First-principles data

formula  symmetry  case  experiment  functional  result
orthorhombic SiSe2  -  substitutional Be on the Si site, 1/12 substitution  undoped SiSe2 (phase not stated): band gap = 2.4 eV  HSE06+D3(BJ)  calculated widest gap near the Fermi level 2.389 eV; calculated gap between filled and empty levels 0.151 eV
SrIrNiZn  R3m, no. 160  (11-20)-oriented surface, d_slab = 8.4 Å  -  GAM  work function 3.7 eV